DFT results

[fully quasi-harmonic phonons in HSE06 (with r2SCAN's k-mesh correction)] α-PbO2-type titanium dioxide: mean linear thermal expansivity at T = 300 K from fully quasi-harmonic HSE06 phonons = 6.9 ppm/°C; vs experimental value: TiO2 (phase not stated): linear thermal expansion coefficient = 8.7 10⁻⁶/K (ceramic, 293 to 1273 K)
[HSE06] ZrV(BO3)2 (space group No. 148): mean linear thermal expansivity at T = 300 K from fully quasi-harmonic HSE06 phonons = 5.1 ppm/°C, fraction of the positive contribution to thermal expansion canceled by modes with negative Grüneisen parameters at 300 K (HSE06) = 5 %
[fully quasi-harmonic phonons in HSE06 (with r2SCAN's k-mesh correction)] ZnP2N4 (space group No. 148): mean linear thermal expansivity at T = 300 K from fully quasi-harmonic HSE06 phonons = 2.3 ppm/°C
[fully quasi-harmonic phonons in HSE06 (with r2SCAN's k-mesh correction)] Mg4V6N12Te (space group No. 217): mean linear thermal expansivity at T = 300 K from fully quasi-harmonic HSE06 phonons = 3.3 ppm/°C
[fully quasi-harmonic phonons in HSE06 (with r2SCAN's k-mesh correction)] SrCu4Zn2 (space group P21/c): mean linear thermal expansivity at T = 300 K from fully quasi-harmonic HSE06 phonons = 27.2 ppm/°C
[fully quasi-harmonic phonons in HSE06 (with r2SCAN's k-mesh correction)] Zn3BeSi2O8 (space group No. 146): mean linear thermal expansivity at T = 300 K from fully quasi-harmonic HSE06 phonons = 2.2 ppm/°C
[fully quasi-harmonic phonons in HSE06 (with r2SCAN's k-mesh correction)] Y2Sc4Si6O21 (space group No. 5): mean linear thermal expansivity at T = 300 K from fully quasi-harmonic HSE06 phonons = 3.1 ppm/°C
[fully quasi-harmonic phonons in HSE06 (with r2SCAN's k-mesh correction)] willemite (zinc silicate): mean linear thermal expansivity at T = 300 K from fully quasi-harmonic HSE06 phonons = 1.3 ppm/°C; vs experimental value: linear thermal expansion coefficient = 3 10⁻⁶/K (willemite)